Q: What does r2SCAN give for CaMgAu2 (R-3m)?
A: The a-axis lattice constant is 4.656 angstrom, the c is 14.10 angstrom, the crystallographic density Dx is 8.622 g cm⁻³, the ⟨dNN⟩ is 2.838 angstrom and the shortest interatomic distance is 2.773 angstrom.

Task: estimate the PBEsol result for Pt substituting for Ni in Ru3NiAl4 (I4/mmm) (1 in 4).
Answer: a-axis lattice constant 4.177 angstrom, c 11.88 angstrom, ⟨d⟩ from the doped site to its 8 NNs 2.608 angstrom and volumetric strain based on volume per atom 0.960 %

Q: What does r2SCAN give for a hafnium dopant on a calcium site in CaRuPd2Ga4 (R-3m) (1 in 4)?
A: The a-axis lattice constant is 4.214 angstrom, the c is 26.05 angstrom, the ⟨d⟩ from the doped site to its 6 NNs is 2.891 angstrom and the volumetric strain based on volume per atom is -3.752 %.

Q: What does r2SCAN give for a lithium dopant on a silver site (site 3 of 4) in Pt3Ag2 (P1) (1 in 12)?
A: The a-axis lattice constant is 4.887 angstrom, the lattice parameter b is 4.878 angstrom, the c is 7.435 angstrom, the ⟨d⟩ from the doped site to its 12 NNs is 2.787 angstrom and the volumetric strain based on volume per atom is -0.900 %.

Task: estimate the r2SCAN result for Pb substituting for Ge in Sc3NiGa3Ge2 (P31m) (1 in 6).
Answer: a-axis lattice constant 6.733 angstrom, c 3.962 angstrom, ⟨d⟩ from the doped site to its 9 NNs 2.887 angstrom and volumetric strain based on volume per atom 3.042 %

Task: estimate the HSE06 result for a lithium dopant on a scandium site in wolframite-type scandium niobate (1 in 8).
Answer: a-axis lattice constant 4.790 angstrom, lattice parameter b 5.726 angstrom, c 5.118 angstrom, ⟨d⟩ from the doped site to its 6 NNs 2.175 angstrom and volumetric strain based on volume per atom 1.182 %

Task: estimate the r2SCAN result for Zn substituting for Al in In3AlAsSb3 (P3m1) (1 in 4).
Answer: a-axis lattice constant 4.447 angstrom, c 14.87 angstrom, ⟨d⟩ from the doped site to its 4 NNs 2.653 angstrom and volumetric strain based on volume per atom -0.560 %

Task: estimate the HSE06 result for ScAl4N5 (Imm2).
Answer: a-axis lattice constant 5.439 angstrom, lattice parameter b 15.94 angstrom, c 3.150 angstrom, crystallographic density Dx 3.326 g cm⁻³, ⟨dNN⟩ 1.907 angstrom and average distance from Sc to its 4 nearest neighbors 2.071 angstrom

Q: What does HSE06+D3 give for Te substituting for Br in ZrSe2Br2 (C2/m) (1 in 12)?
A: The a-axis lattice constant is 6.792 angstrom, the lattice parameter b is 12.46 angstrom, the c is 7.277 angstrom, the ⟨d⟩ from the doped site to its 2 NNs is 2.952 angstrom and the volumetric strain based on volume per atom is 1.232 %.

Task: estimate the PBEsol result for a hafnium dopant on a zirconium site (6-fold site) in Zr10FeSb5 (C2) (1 in 20).
Answer: a-axis lattice constant 12.32 angstrom, lattice parameter b 11.05 angstrom, c 5.463 angstrom, ⟨d⟩ from the doped site to its 6 NNs 2.845 angstrom and volumetric strain based on volume per atom -0.141 %

Q: What does HSE06 give for a tin dopant on a silicon site in magnesium orthosilicate (P-3m1) (25% Sn)?
A: The a-axis lattice constant is 5.988 angstrom, the c is 4.902 angstrom, the ⟨d⟩ from the doped site to its 4 NNs is 1.938 angstrom and the volumetric strain based on volume per atom is 4.086 %.

Q: What does r2SCAN give for RuRh2Co (P4/mmm)?
A: The a-axis lattice constant is 2.676 angstrom and the c is 7.336 angstrom.

Q: What does r2SCAN give for Ca2Sn3O8 (C2/m)?
A: The a-axis lattice constant is 11.36 angstrom, the lattice parameter b is 6.349 angstrom and the c is 5.335 angstrom.

Q: What does r2SCAN give for a carbon dopant on an oxygen site in beta-lead dioxide (6.25% C)?
A: The a-axis lattice constant is 5.032 angstrom, the c is 3.421 angstrom, the ⟨d⟩ from the doped site to its 3 NNs is 2.274 angstrom and the volumetric strain based on volume per atom is 2.387 %.

Task: estimate the r2SCAN result for Pb substituting for In (site 2 of 3) in MgZr2In5 (Pbam) (1 in 20).
Answer: a-axis lattice constant 6.290 angstrom, lattice parameter b 12.61 angstrom, c 4.448 angstrom, ⟨d⟩ from the doped site to its 12 NNs 3.177 angstrom and volumetric strain based on volume per atom 0.991 %

Task: estimate the r2SCAN result for a carbon dopant on a phosphorus site in HfRh6SiP3 (P-6) (11.1% C).
Answer: a-axis lattice constant 6.930 angstrom, c 3.674 angstrom, ⟨d⟩ from the doped site to its 4 NNs 2.055 angstrom and volumetric strain based on volume per atom -1.119 %